First-principles data

WC run on AlMgRhZr (F-43m, cubic) finished: conduction-band effective mass = 0.79 m_0
LDA run on SbScSnTe4 (R3m, rhombohedral) finished: conduction-band effective mass = 0.20 m_0
HSE06 run on C5Si3Ti2 (I-4m2, tetragonal) finished: conduction-band effective mass = 0.44 m_0
r2SCAN run on PbS2Se2Sn5Te2 (Amm2, orthorhombic) (remark: doubtful: the gap is so narrow that the bands may be inverted) finished: conduction-band effective mass = 0.18 m_0